DFT results

When Si in Ia-3 (-1.5% uniaxial strain along [110]) is calculated with r²SCAN, the strain-induced change in total energy is 2.250 meV atom⁻¹ and the uniaxial stress (tension positive) is -2.683 GPa. When CoNi4 in R-3m (+2.4% uniaxial strain along [0001], other dimensions held) is calculated with EAM (force field), the strain-induced change in total energy is 7.007 meV atom⁻¹ and the uniaxial stress (tension positive) is 8.326 GPa. We ran PET-MAD-S 1.6 (machine-learned potential) on BaCu2InSe3S in Cm (-1.5% uniaxial strain along [010]) and found that its strain-induced change in total energy is 0.986 meV atom⁻¹ and its uniaxial stress (tension positive) is -0.847 GPa. When MoF6 in Pnma (+0.75% uniaxial strain along [001]) is calculated with rev-vdW-DF2, the strain-induced change in total energy is 0.020 meV atom⁻¹ and the uniaxial stress (tension positive) is 0.135 GPa. When LuCuO3 in Pbcm (+2.25% shear strain between [010] and [001]) is calculated with MACE-MPA-0 (machine-learned potential), the strain-induced change in total energy is 1.061 meV atom⁻¹ and the shear stress σs is 1.270 GPa. We ran Stillinger-Weber (force field) on ordered CdSe0.5Te0.5 in P3m1 (+4.5% shear strain between [0001] and [11-20]) and found that its strain-induced change in total energy is 4.368 meV atom⁻¹ and its shear stress σs is 1.015 GPa. When YAlGeO5 in Pbam (+1.5% biaxial strain in the (010) plane) is calculated with PET-OMat-S (machine-learned potential), the strain-induced change in total energy is 4.639 meV atom⁻¹ and the ⟨σ∥⟩ (tension positive) is 4.403 GPa. When chalcopyrite ZnSnAs2 (+1.5% biaxial strain in the (001) plane) is calculated with LDA, the strain-induced change in total energy is 2.997 meV atom⁻¹ and the ⟨σ∥⟩ (tension positive) is 1.316 GPa. When Ti4RuAu in P4/mmm (+3.6% uniaxial strain along [001], other dimensions held) is calculated with r²SCAN (remark: doubtful), the strain-induced change in total energy is 11.05 meV atom⁻¹. When orthorhombic antiperovskite Sr3SiO (+4.5% shear strain between [010] and [001]) is calculated with PBEsol, the strain-induced change in total energy is 5.471 meV atom⁻¹ and the shear stress σs is 1.547 GPa. We ran SevenNet-l3i5 (machine-learned potential) on Au4In3Sb3 in P3m1 (-2% biaxial strain in the (0001) plane) and found that its strain-induced change in total energy is 2.621 meV atom⁻¹ and its ⟨σ∥⟩ (tension positive) is -0.825 GPa. When ZnS in P63mc (+2.4% uniaxial strain along [11-20], other dimensions held) is calculated with r²SCAN, the strain-induced change in total energy is 4.331 meV atom⁻¹ and the uniaxial stress (tension positive) is 3.091 GPa.